- surface-fluorinated monoclinic HfO2(001) bearing 7.6 bridging fluorine atoms per square nanometer, surface Hf atom (bonded to 4 O, 2 F and H; 1.1 Å below the adsorbate-free surface's top heavy atom) beside intact adsorbed B2H6, coverage 0.95 per nm²: r2SCAN on r2SCAN+rVV10 geometries (remark: one of several forms of this termination; the surface is metastable, as it has a lower form; at best metastable, as a reacted form is lower) ground-state partial charge on Hf from Bader analysis 2.64 e, Hf Bader charge (core-hole state, incl. hole charge) 2.80 e
- β-Ga2O3, Hf–vacancy defect pair (Hf_Ga–V_Ga), charge -2, on the Ga site with 4 O at 1.84 to 1.87 Å, atom: Hf with 6 O at 2.04 to 2.08 Å, part of the defect: DFT-r2SCAN ground-state q_Bader(Hf) 2.62 e